Crystal & Symmetry & System & Method & Remark & Result & observed \\
\hline
cubic perovskite AlO3Y & - & under 2.5 GPa pressure & r2SCAN & - & cell length a 3.668 Å; mass per unit volume 5.516 g/cm^3; average nearest-neighbor distance 1.986 Å; d_min(Y–first shell) 2.593 Å; distance from yttrium to the furthest atom in its first coordination sphere 2.593 Å; volume change -1.082 % & AlO3Y (orthorhombic perovskite, Pnma) at ambient pressure: density = 5.35 g/cm³ \\
CaO6SnTi2 & Pmm2, orthorhombic & - & MACE-MPA-0 (machine-learned potential) & - & mean atomic volume 14.0 A^3/atom & - \\
B7InN8 & Cmm2, orthorhombic & - & PBE+D3(BJ) & doubtful & hole effective mass m_h* harmonically averaged over directions 0.671 m_0 & - \\
RuWO5 & I4mm & - & LAK & - & density of electronic states g(E) within roughly 0.2 eV on either side of the Fermi level 0.354 states/eV per atom; near-E_F spin polarization -35.00 %; maximum local spin moment 1.199 Bohr magnetons & - \\
CsP2Re2 & I4/mmm, tetragonal & lattice parameters set to CsMn2P2 values & r2SCAN & without LO-TO splitting & highest phonon wavenumber at q = 0 (without LO–TO splitting) 417 cm-1 & - \\
HfGe2Si3N8 & C2 & - & PBEsol & - & mean atomic volume 10.9 A^3/atom & - \\
Mg2GeSiO6 & Cc & - & SevenNet-0 (machine-learned potential) & - & formation enthalpy -2.50 eV atom⁻¹ & - \\
AsGa2Sb & P3m1, trigonal & lattice parameters set to In2AsSb values & r2SCAN & - & lowest optical-branch frequency at the BZ center (negative for an imaginary mode) 57.63 cm-1 & - \\
C4Mo2TaW & P-6m2, hexagonal & under uniaxial strain of -3% in the [1-100] direction & PBEsol & - & density of electronic states g(E) within roughly 0.2 eV on either side of the Fermi level 0.309 states/eV per atom; elastic strain energy 4.799 meV atom⁻¹; uniaxial normal stress (compression negative) -4.116 GPa & - \\
γ-FeH2Ti & Cmmm, orthorhombic & - & PBE & - & cell length a 6.161 Å; unit-cell parameter b 7.029 Å; lattice constant c 2.810 Å; mass per unit volume 5.770 g/cm^3; average nearest-neighbor distance 1.841 Å & FeH2Ti (phase not stated): density = 5.47 g/cm³ \\
Ti4CoSi & P4/mcc & - & PBE & - & mean atomic volume 15.3 A^3/atom & - \\
BiFe2LaO6 & R32, rhombohedral & (0001)-plane biaxial strain: -2.4% & PBE & - & density of electronic states g(E) within roughly 0.2 eV on either side of the Fermi level 0.470 states/eV per atom; near-E_F spin polarization -64.28 %; maximum local spin moment 2.831 Bohr magnetons & - \\
GaIn3SSe3 & P3m1, trigonal & (0001)-plane biaxial strain: +0.5% & PBE+D3(BJ) & - & calculated smallest valence-to-conduction band gap at the same k-point 0.306 eV & - \\
AlBiFe2O6 & R3, rhombohedral & lattice parameters set to ScBiFe2O6 values & HSE06 & - & net magnetization 0.00 μB per atom & - \\
S8Sn3Zr & R-3m, rhombohedral & - & PBEsol & doubtful: it includes the strain energy of another functional's geometry & formation enthalpy -0.65 eV atom⁻¹ & - \\
In4PAs3 & Pc & - & GFN1-xTB (tight binding) & - & mean atomic volume 27.7 A^3/atom & - \\
CaS2 & I4/mmm & - & PBE+D4 & without LO-TO splitting & highest phonon wavenumber at q = 0 (without LO–TO splitting) 451 cm-1 & - \\
NiPdSi4 & R-3m, rhombohedral & - & PBE & - & mean atomic volume 15.0 A^3/atom & - \\
Cs4TiSnCl12 & P4/mmm & - & PBEsol & doubtful & hole effective mass m_h* harmonically averaged over directions 2.355 m_0 & - \\
As7Ga5In2 & Cm, monoclinic & Cm configuration, 38% heteroatomic pairs & PET-MAD-S 1.6 (machine-learned potential) & - & total energy minus that of the Cm configuration in which 48% of pairs are unlike 2.930 meV atom⁻¹ & - \\
InN3Sc2 & P-3m1, trigonal & - & LDA & - & mean atomic volume 11.4 A^3/atom & - \\
Ba2O6SbSc & P4/mmm, tetragonal & P4/mmm configuration, 33% heteroatomic pairs & MACE-MPA-0 (machine-learned potential) & - & energy difference ΔE with respect to the Fm-3m ordered configuration 91.14 meV atom⁻¹ & - \\
β-Ge3N4 & P6_3/m, hexagonal & (0001)-plane biaxial strain: +3% & r²SCAN+D3(BJ) & - & mean atomic volume 12.8 A^3/atom & - \\
Ga2AlN3 & Immm & -3% uniaxial strain along [100] & PBEsol & - & static k value 40.5 & - \\
Be3O4Zn & Amm2, orthorhombic & under +3.6% shear between [001] and [010] & PBEsol & - & average nearest-neighbor distance 1.659 Å; d_min(O–first shell) 1.587 Å; distance from oxygen to the furthest atom in its first coordination sphere 1.951 Å & - \\
CoHfNiSi2 & I-4m2, tetragonal & - & PBE & - & net magnetization 0.15 μB per atom & - \\
Fe4HfSc & F-43m, cubic & - & WC & - & density of electronic states g(E) within roughly 0.2 eV on either side of the Fermi level 0.818 states/eV per atom; near-E_F spin polarization 20.56 %; maximum local spin moment 1.651 Bohr magnetons & - \\
LaLiO6Sn2 & Pmm2, orthorhombic & - & LAK & - & electron band mass 0.28 m_0 & - \\
InVSi2S2 & P4mm & - & PBE & - & mean atomic volume 16.8 A^3/atom & - \\
CuNiO2 & P4/mmm, tetragonal & - & PBE & doubtful & mean atomic volume 9.3 A^3/atom & - \\
Ge2Se3Sn & C2/m, monoclinic & (010)-plane biaxial strain: +2.25% & LDA & - & elastic strain energy 9.123 meV atom⁻¹; mean in-plane stress (negative in compression) 2.741 GPa & - \\
Mg2O6TiZr & Fm-3m, cubic & - & PBEsol & without LO-TO splitting & highest phonon wavenumber at q = 0 (without LO–TO splitting) 924 cm-1 & - \\